| formula | system | method | remark | result |
|---|---|---|---|---|
| Si(111), with one H on each top Si atom | etch step (*Si)SiH2(OH) + HF(g) + H2O(g) → *SiH + H2O(g) + SiH2F(OH)(g) (HF breaking the last Si-Si back bond, with H2O as the proton's relay), 1.15 nm² cell | r2SCAN+rVV10 | this method missed its lab check on barriers | forward activation barrier starting from the adsorbed reactant 1.26 eV; transition state energy with respect to the separated reactants 0.27 eV; backward barrier from the adsorbed product state 1.95 eV |
| amorphous SiO2 with 4.1 OH per nm² | reaction O-[C5H13O2Si]* + Hf(NEtMe)4 → O-Hf(NEtMe)3* + [C5H13O2Si]NEtMe (Hf(NEtMe)4 = tetrakis(ethylmethylamido)hafnium) at a full inhibitor layer of trimethoxy(propyl)silane (bound by Si(nPr)(OMe)3 + H* → SiC5H13O2* + CH4O; 2.8 per nm²), less one molecule per cell,, 1.45 nm² cell | optB88-vdW//r2SCAN+rVV10 | not checked against measurements; crowded by its periodic images; one patch of a glass that a learned potential made; the slab has a lower form | ETS − EIS, with the adsorbed state as initial state (IS) 2.44 eV |
| pristine TiN(100) | reaction [C2H5O]* + Ru(PhEt)(Et-chd) → [C2H5O]Ru(PhEt)* + Et-chd (Ru(PhEt)(Et-chd) = (1-ethyl-1,4-cyclohexadiene)(ethylbenzene)ruthenium) at a full inhibitor layer of ethanol (bound by EtOH → C2H5O* + ½ H2; 6.7 per nm²), less one molecule per cell,, 1.78 nm² supercell | rev-vdW-DF2//r2SCAN+rVV10 | not checked against measurements; from a constrained structure, not a true saddle; its electronic state is in doubt | ETS − EIS, with the adsorbed state as initial state (IS) 4.29 eV |
| adsorbate-free Ge(001)-(2×1) strained biaxially by +1.5% in the surface plane | reaction SiH4(g) → SiH3* + H* (dissociative adsorption) at the two atoms of one dimer (bare Ge and bare Ge), 2.64 nm² surface cell | r2SCAN+rVV10 | this method missed its lab check on barriers | surface reaction barrier from the adsorbed reactant, E_act 0.53 eV; ETS relative to separated reactants 0.16 eV; barrier for the reverse reaction 1.71 eV; energetic span of the reaction path (largest rise from any state to a later one) 0.53 eV |
| β-Si3N4(0001) with 6.0 OH and 6.0 NH per nm² | reaction O-H* + Ru(EtCp)2 → O-Ru(EtCp)* + EtCpH (Ru(EtCp)2 = bis(ethylcyclopentadienyl)ruthenium), 1.50 nm² cell | rev-vdW-DF2//r2SCAN+rVV10 | r2SCAN+rVV10 missed its lab check on barriers; the slab has a lower form | ETS − EIS, with the adsorbed state as initial state (IS) 1.62 eV; ETS relative to the separated reactants 0.85 eV |
| bare Mo(110) slab | reaction MoO2Cl2 → MoO2Cl* + Cl* at a full inhibitor layer of HCOOH (bound by HCOOH → CHO2* + ½ H2; 7.2 per nm²), 1.54 nm² supercell | r2SCAN+rVV10 | not checked against measurements; the adsorbed precursor is ionized, so this holds only at about one per cell; the top may be a constrained point on the way into the layer | ETS − EIS, with the adsorbed state as initial state (IS) 1.55 eV |
| pristine rutile SnO2(110) | etch step CH3F(g) → CH3 (on 1 O) + F (on 1 Sn) (CH3F breaking its C-F bond), 1.29 nm² surface cell | rev-vdW-DF2//r2SCAN+rVV10 | not checked against measurements; sensitive to the slab's thickness | E(TS) − E(adsorbed reactants) 1.42 eV; TS energy relative to isolated reactants 0.69 eV; reverse activation barrier 2.63 eV |
| Cl-terminated Si(001)-(2×1) with a subsurface Ge neighbour (one atom, just below the reaction site) | reaction H2(g) + Cl* → H* + HCl(g) (exchange with a surface group; the two bonds swap partners) at a surface Si atom, 2.36 nm² surface cell | HSE06-D3(BJ)//r2SCAN+rVV10 | not checked against measurements | surface reaction barrier from the adsorbed reactant, E_act 2.01 eV; ETS relative to separated reactants 1.96 eV; backward barrier from the adsorbed products 1.39 eV |
| bare anatase TiO2 (001) slab | etch step CHF3(g) → CF2 (near the surface, with no covalent bond to it) + F (on 1 Ti) + H (on 1 O) (CHF3 breaking its C-F bond), 1.28 nm² surface cell | RPBE//r2SCAN+rVV10 | not checked against measurements; a higher saddle may lie on the way; the saddle covers only a later part of the step | forward activation barrier starting from the adsorbed reactant 0.50 eV; transition state energy with respect to the separated reactants 0.60 eV; effective barrier, defined as the largest rise from any state to a later state 0.60 eV |
| bare Ru(0001) | reaction C4H7O2* → C4H7O* + O* at a full inhibitor layer of butanoic acid (bound by nPrCOOH → C4H7O2* + ½ H2; 6.3 per nm²), 1.57 nm² cell | optB88-vdW//r2SCAN+rVV10 | r2SCAN+rVV10 missed its lab check on layers' densities and losses | activation barrier 1.43 eV |
| hydroxylated bixbyite Y2O3(111) with 3.1×10¹⁴ cm⁻² bridging OH groups | reaction O-H* + MoO2Cl2 → O-MoO2Cl* + HCl (first ligand exchange), 1.94 nm² surface cell | r2SCAN+rVV10 | this method missed its lab check on barriers; a higher saddle may lie on the way; a lower path may exist | surface reaction barrier from the adsorbed reactant, E_act 1.91 eV; ETS relative to separated reactants -1.11 eV; backward barrier from the adsorbed products 0.44 eV |